- amorphous InGaZnO4, Zn atom (bonded to 5 O; 3.90 Å from the defect) at interstitial H (charge -1; as a hydroxyl; nearest metals Zn at 2.2 Å, Ga at 2.4 Å, Ga at 2.6 Å, In at 2.7 Å and Ga at 3.1 Å): r²SCAN (remark: not checked against measurements; a learned potential made the glass; the structure isn't a minimum in HSE06; metals trap two of the electrons, and in HSE06 such forms are almost never as stable as charge +1; includes a lasting rearrangement of the glass; without the cell's charged background, about 0.2 eV higher per unit of positive charge; with the core hole its sign may differ) initial-state contribution to the Zn 1s binding energy shift from the average over Zn atoms in the defect-free film -0.51 eV, initial-state Zn 1s core-level binding energy shift relative to the same atom in the defect-free structure -0.23 eV
- amorphous Ga-Zn oxide (Ga:Zn = 1:1), Zn atom (bonded to 5 O; 3.71 Å from the defect) at interstitial H (charge -1; as H on metal; nearest metals Zn at 1.6 Å, Ga at 2.6 Å, Zn at 2.6 Å, Zn at 3.0 Å and Ga at 3.1 Å): r²SCAN (remark: not checked against measurements; a learned potential made the glass; usually not the lowest form at this charge; without the cell's charged background, about 0.2 eV higher per unit of positive charge; with the core hole its sign may differ) initial-state contribution to the Zn 1s binding energy shift from the average over Zn atoms in the defect-free film -0.31 eV, initial-state Zn 1s core-level binding energy shift relative to the same atom in the defect-free structure 0.02 eV
- amorphous oxide with a metal composition of In:Ga:Zn = 2:1:2, Zn atom (bonded to 4 O; 3.95 Å from the defect) at interstitial H (charge -1; as a hydroxyl; nearest metals Zn at 2.3 Å, Zn at 2.4 Å, In at 2.5 Å, In at 2.7 Å and In at 3.3 Å): r²SCAN (remark: not checked against measurements; a learned potential made the glass; metals trap two of the electrons, and in HSE06 such forms are almost never as stable as charge +1; includes a lasting rearrangement of the glass; without the cell's charged background, about 0.2 eV higher per unit of positive charge; with the core hole its sign may differ) initial-state contribution to the Zn 1s binding energy shift from the average over Zn atoms in the defect-free film -0.17 eV, initial-state Zn 1s core-level binding energy shift relative to the same atom in the defect-free structure -0.01 eV
- In-Zn-O in the amorphous phase (In:Zn at. ratio 1:1), Zn atom (bonded to 5 O; 2.48 Å from the defect) at interstitial H (charge +1; as a hydroxyl; nearest metals Zn at 2.3 Å, Zn at 2.5 Å, In at 2.7 Å, Zn at 2.7 Å and In at 2.9 Å): r²SCAN (remark: not checked against measurements; a learned potential made the glass; includes a lasting rearrangement of the glass; without the cell's charged background, about 0.2 eV higher per unit of positive charge; with the core hole its sign may differ) initial-state contribution to the Zn 1s binding energy shift from the average over Zn atoms in the defect-free film -0.13 eV, initial-state Zn 1s core-level binding energy shift relative to the same atom in the defect-free structure 0.13 eV